Calculated properties

With AM05, we obtain for C1 Mo1 Ti1 in R$\bar{3}$m an electronic density of states near the Fermi level (within about 0.2 eV) of 0.868 states/eV per atom.

Calculations on Fe1 Nb1 Ti2 V2 in C2/m (-4.5% biaxial strain in (100), no Poisson relaxation) with r2SCAN+rVV10 (remark: doubtful: the average over energy may be far from the value at the Fermi level itself, and can even change the other way) yield an electronic density of states near the Fermi level (within about 0.2 eV) of 0.742 states/eV per atom.

Calculations on Al2 Pt4 Sc1 Ti1 in P4/mmm with PBEsol yield an electronic density of states near the Fermi level (within about 0.2 eV) of 0.573 states/eV per atom.

With HSEsol, we obtain for HfTiNbCu in P4mm (on the lattice of HfTiNbAu) an electronic density of states near the Fermi level (within about 0.2 eV) of 0.878 states/eV per atom and a ⟨v$_F$⟩ of 4.061 10⁵ m/s.